First-principles data

With TM, we obtain for orthorhombic ordered SnS1.5Te0.5 (Pmc2_1, No. 26) (remark: doubtful: it includes the strain energy of another functional's geometry) an enthalpy of formation of -0.43 eV per atom.
With MS1, we obtain for Mg2PbF6 (P-31m) (remark: doubtful: it includes the strain energy of another functional's geometry) an enthalpy of formation of -3.12 eV per atom.